DFT results

When the (110) surface of Sc₂TiRh₃ in P4/mmm (slab thickness = 8.8 Å) is calculated with r2SCAN, the mean distance to the nearest neighbour is 2.640 Å, the distance between the film's outermost nuclei is 7.015 Å and the shortest distance between two atoms is 2.498 Å.
When the (110) surface of TaVWSi₆ in Fmm2 (slab thickness = 7.9 Å) is calculated with r2SCAN, the mean distance to the nearest neighbour is 2.448 Å, the distance between the film's outermost nuclei is 7.469 Å and the shortest distance between two atoms is 2.288 Å.
We ran r2SCAN on the (010) surface of VHf₃NbC₅ in Imm2 (slab thickness = 9.0 Å) and found that its mean distance to the nearest neighbour is 2.176 Å, its distance between the film's outermost nuclei is 6.931 Å and its shortest distance between two atoms is 1.981 Å.
We ran r2SCAN on the (110) surface of Zr₄Ag in I4/m (slab thickness = 5.0 Å) and found that its mean distance to the nearest neighbour is 2.816 Å, its distance between the film's outermost nuclei is 3.307 Å and its shortest distance between two atoms is 2.800 Å.
We ran r2SCAN on the (001) surface of VMo₂ in Cmcm (slab thickness = 13.0 Å) and found that its mean distance to the nearest neighbour is 2.625 Å, its distance between the film's outermost nuclei is 10.84 Å and its shortest distance between two atoms is 2.576 Å.
When the (101̄0) surface of Cs₃AuO in P6₃/mmc (slab thickness = 6.7 Å) is calculated with r2SCAN, the mean distance to the nearest neighbour is 2.975 Å, the distance between the film's outermost nuclei is 4.276 Å and the shortest distance between two atoms is 2.779 Å.
When the (100) surface of Na2TlPS4 in I-42m (14.1 Å film) is calculated with HSE06, the mean distance to the nearest neighbour is 2.370 Å, the distance between the film's outermost nuclei is 13.15 Å and the shortest distance between two atoms is 2.023 Å.
We ran HSE06+D3 on a 2D form of La₂SeF₂Cl₂ in R3̄m (2 monolayers) and found that its mean distance to the nearest neighbour is 2.680 Å, its height between the outermost atoms is 18.08 Å and its mean spacing of the layers is 10.45 Å.
We ran r2SCAN on the (11-20) surface of BaSrPtSi in R3m (8.5 Å film) and found that its mean distance to the nearest neighbour is 2.756 Å, its distance between the film's outermost nuclei is 7.027 Å and its shortest distance between two atoms is 2.358 Å.
When the (110) surface of TiTa₂NbC₄ in P4mm (slab thickness = 4.4 Å) is calculated with r2SCAN, the mean distance to the nearest neighbour is 2.138 Å, the distance between the film's outermost nuclei is 2.298 Å and the shortest distance between two atoms is 2.120 Å.
When the (110) surface of CdPo in F4̄3m (slab thickness = 7.1 Å) is calculated with r2SCAN, the mean distance to the nearest neighbour is 2.882 Å, the distance between the film's outermost nuclei is 5.176 Å and the shortest distance between two atoms is 2.874 Å.
We ran HSE06 on the (010) surface of CdSiPAs in Cc (12.2 Å film) and found that its mean distance to the nearest neighbour is 2.352 Å, its distance between the film's outermost nuclei is 11.36 Å and its shortest distance between two atoms is 2.220 Å.
We ran r2SCAN on the (001) surface of Ag₂Zn₈Ga in C2/m (slab thickness = 12.7 Å) and found that its mean distance to the nearest neighbour is 2.624 Å, its distance between the film's outermost nuclei is 11.78 Å and its shortest distance between two atoms is 2.588 Å.
We ran r2SCAN on the (110) surface of TaNb₃Ti₂C₆ in C2/m (slab thickness = 8.9 Å) and found that its mean distance to the nearest neighbour is 2.079 Å, its distance between the film's outermost nuclei is 7.864 Å and its shortest distance between two atoms is 1.973 Å.
When the (10-10) surface of Y3MnAl3Ge2 in P-62m (6.0 Å film) is calculated with r2SCAN (remark: not the ground state), the mean distance to the nearest neighbour is 2.742 Å, the distance between the film's outermost nuclei is 4.874 Å and the shortest distance between two atoms is 2.674 Å.
We ran PBEsol on the (101) surface of RhCo₂Ni₂Al₅ in P4/mmm (slab thickness = 8.4 Å) and found that its mean distance to the nearest neighbour is 2.420 Å, its distance between the film's outermost nuclei is 7.836 Å and its shortest distance between two atoms is 2.360 Å.
We ran PBEsol on the (001) surface of CrCo₄ in I4/m (slab thickness = 3.4 Å) (remark: doubtful: the cells may differ in a second way, such as a distortion that only some of them made, so their differences needn't come from the stated change) and found that its mean distance to the nearest neighbour is 2.327 Å, its distance between the film's outermost nuclei is 2.297 Å and its shortest distance between two atoms is 2.258 Å.
We ran HSE06 on the (010) surface of Rb₂PdO₂ in Immm (slab thickness = 12.3 Å) and found that its mean distance to the nearest neighbour is 2.322 Å, its distance between the film's outermost nuclei is 10.89 Å and its shortest distance between two atoms is 2.033 Å.
When the (010) surface of Cs₄RhO₄ in C2/m (slab thickness = 13.2 Å) is calculated with r2SCAN, the mean distance to the nearest neighbour is 2.323 Å, the distance between the film's outermost nuclei is 12.34 Å and the shortest distance between two atoms is 1.862 Å.
When the (001) surface of Nb6Mo5Rh in Immm (6.8 Å film) is calculated with r2SCAN, the mean distance to the nearest neighbour is 2.721 Å, the distance between the film's outermost nuclei is 4.445 Å and the shortest distance between two atoms is 2.694 Å.
When the (010) surface of ScBiO₃ in P2₁/c (slab thickness = 11.1 Å) is calculated with HSE06, the mean distance to the nearest neighbour is 2.069 Å, the distance between the film's outermost nuclei is 9.819 Å and the shortest distance between two atoms is 2.005 Å.
When the (010) surface of La₂Cu₂O₅ in Pbam (slab thickness = 20.8 Å) is calculated with r2SCAN, the mean distance to the nearest neighbour is 2.027 Å, the distance between the film's outermost nuclei is 19.98 Å and the shortest distance between two atoms is 1.894 Å.
We ran PBEsol on the (112̄0) surface of CoNi₃ in R3̄m (slab thickness = 3.7 Å) and found that its mean distance to the nearest neighbour is 2.315 Å, its distance between the film's outermost nuclei is 2.290 Å and its shortest distance between two atoms is 2.239 Å.
We ran r2SCAN on the (001) surface of Ba2VS4 in I4/mmm (15.6 Å film) and found that its mean distance to the nearest neighbour is 2.628 Å, its distance between the film's outermost nuclei is 13.06 Å and its shortest distance between two atoms is 2.326 Å.
When a sheet of Hf4ZrSe8Te2 in Cm (1 layer) is calculated with r2SCAN+D3(BJ), the mean distance to the nearest neighbour is 2.694 Å, the height between the outermost atoms is 3.693 Å, the lattice constant a is 3.808 Å and the lattice constant b is 32.98 Å.
We ran r2SCAN on the (100) surface of TaNb₆ in I4/mmm (slab thickness = 4.9 Å) and found that its mean distance to the nearest neighbour is 2.736 Å, its distance between the film's outermost nuclei is 2.878 Å and its shortest distance between two atoms is 2.734 Å.
When the (001) surface of Ag₃Te₂ in P4̄2₁m (slab thickness = 5.1 Å) is calculated with r2SCAN, the mean distance to the nearest neighbour is 2.730 Å, the distance between the film's outermost nuclei is 3.452 Å and the shortest distance between two atoms is 2.717 Å.
When the (001) surface of NbO₂ in P2₁/c (slab thickness = 5.1 Å) is calculated with r2SCAN, the mean distance to the nearest neighbour is 1.909 Å, the distance between the film's outermost nuclei is 4.383 Å and the shortest distance between two atoms is 1.836 Å.
When the (100) surface of InAlS2 in C2 (5.0 Å film) is calculated with PBEsol, the mean distance to the nearest neighbour is 2.401 Å, the distance between the film's outermost nuclei is 3.830 Å and the shortest distance between two atoms is 2.243 Å.
We ran r2SCAN on the (100) surface of FrK₂CrO₄ in I4̄2m (slab thickness = 6.4 Å) and found that its mean distance to the nearest neighbour is 2.055 Å, its distance between the film's outermost nuclei is 5.531 Å and its shortest distance between two atoms is 1.675 Å.
When the (100) surface of Ti₂NbCN₂ in I4mm (slab thickness = 4.6 Å) is calculated with r2SCAN, the mean distance to the nearest neighbour is 2.053 Å, the distance between the film's outermost nuclei is 3.136 Å and the shortest distance between two atoms is 1.973 Å.
When the (100) surface of La₂Ni₄P₃ in I4̄m2 (slab thickness = 7.9 Å) is calculated with r2SCAN, the mean distance to the nearest neighbour is 2.398 Å, the distance between the film's outermost nuclei is 6.124 Å and the shortest distance between two atoms is 2.205 Å.